amorphous In-Ga-Zn oxide (In:Ga:Zn = 4:2:3), O atom (of those within 4 Å) whose 1s level changes most at an O vacancy holding one H (charge -1; with two electrons trapped on metals) by r2SCAN ΔSCF (remark: not checked against measurements; a learned potential made the glass; most sites may ionize in a larger cell; some sites include a lasting rearrangement of the glass; most sites are probably less stable than at charge +1) → 1-standard-deviation spread of the O 1s XPS chemical shift over 23 sites 0.52 eV
amorphous InGaZnO4, O atom (of those within 4 Å) whose 1s level changes most at an O vacancy holding one H (charge -1; with two electrons trapped on metals) by HSE06 ΔSCF on r2SCAN geometries (remark: not checked against measurements; a learned potential made the glass; most sites may ionize in a larger cell; some sites aren't minima in HSE06; some sites include a lasting rearrangement of the glass; most sites are probably less stable than at charge +1) → 1-standard-deviation spread of the O 1s XPS chemical shift over 66 sites 0.49 eV
amorphous Ga-Zn mixed oxide with a molar Ga-to-Zn ratio of 2:1, hydroxyl's O at interstitial H (charge -1; with two electrons trapped on metals) by HSE06 ΔSCF on r2SCAN geometries (remark: a learned potential made the glass; some sites may ionize in a larger cell; some sites aren't minima in HSE06; most sites include a lasting rearrangement of the glass) → 1-standard-deviation spread of the O 1s XPS chemical shift over 34 sites 0.53 eV
amorphous InGaZnO_x (In/Ga/Zn molar ratio 5/1/6), O atom (of those within 4 Å) whose 1s level changes most at interstitial H (charge -1) by LAK ΔSCF on r2SCAN geometries (remark: not checked against measurements; a learned potential made the glass; some sites include a lasting rearrangement of the glass; most sites probably have a lower form) → 1-standard-deviation spread of the O 1s XPS chemical shift over 28 sites 0.49 eV
amorphous Ga-Zn mixed oxide with a molar Ga-to-Zn ratio of 1:1, O atom (of those within 4 Å) whose 1s level changes most at an O vacancy (charge +2) by LAK ΔSCF on r2SCAN geometries (remark: not checked against measurements; a learned potential made the glass; most sites include a lasting rearrangement of the glass) → 1-standard-deviation spread of the O 1s XPS chemical shift over 36 sites 0.58 eV